First-principles data

According to GGA-PBEsol, PdZrF6 in No. 148 (P = 6 GPa) has a volume of 12.7 Å³ per atom.